Simulation summary

CuAu-ordered Al₀.₅Ga₀.₅N by RPA@r²SCAN → energy of mixing from AlN and GaN in the F-43m structure 3.975 meV/atom